Calculations on SnCdSeS (R-3m) (4 + 4 superlattice) with PBEsol yield a theoretical band gap of 0.00 eV. Calculations on Ga3In3P5As (Cm, monoclinic) (superlattice with 1/1 periodicity) with PBE yield a volume of 24.3 Å³ per atom. Calculations on Na2BiSbS3Te (Cm) (1 + 1 superlattice) with LDA yield a volume of 24.3 Å³ per atom. With PBE+D3(BJ), we obtain for ordered SnSSe0.5Te0.5 (P3m1, trigonal) an energy of formation of -0.33 eV per atom. Calculations on a 2D sheet of BiSbSe3 (2L, θ = 180°, Se atop Se) with r2SCAN (remark: doubtful) yield an ionization potential of 5.73 eV. With HSEsol, we obtain for a 2D sheet of MnS2 (2L, θ = 180°, S atop S) a largest spin moment on one atom of 3.178 μB. With PBEsol+SOC, we obtain for cubic TiBaO3 (Pm-3m, cubic) (remark: doubtful) a hole mass (harmonic mean over directions) of 1.159 m_e. With LDA, we obtain for MoWSe3Te (P3m1) (1 + 1 superlattice) a theoretical band gap of 0.59 eV. Calculations on PdNi (P4/nmm, tetragonal) (superlattice with 2/2 periodicity) with revPBE (remark: doubtful: it includes the strain energy of another functional's geometry) yield an energy of formation of 0.05 eV per atom. With PBE+D3(BJ), we obtain for a sheet of PtSeTe (two layers, parallel, Te over Te) a density of states within about 0.2 eV of the Fermi level of 0.224 states/eV per atom and a binding energy of the two layers of 0.706 J/m². Calculations on NiMnInAl (P4mm, tetragonal) (superlattice with 1/1 periodicity) with LDA yield a net moment of 0.73 μB per atom. Calculations on AgLiF2 (P6_3/mmc, hexagonal) with PBE yield a volume of 11.7 Å³ per atom.